Computed values

[HSE06 hybrid DFT] tetragonal Mn₃Ta₂O₈ (space group I4₁/a): calculated min. direct gap = 3.88 eV, bandgap calculated with spin–orbit coupling (SOC) = 3.82 eV